{"compound": "K2PtC2", "space_group": "P-3m1", "system": "element: C, hole: whole", "method": "r2SCAN, with a whole hole", "C K-edge energy at the first inflection point (full core hole) [eV]": 283.5, "energy of the first absorption maximum at the carbon K edge in the full-core-hole (FCH) approximation [eV]": 284.4, "X-ray absorption cross section at the first maximum of the carbon K edge in the full-core-hole approximation [Mb]": 2.417, "energy of the strongest C K-edge peak (full core hole) [eV]": 286.9}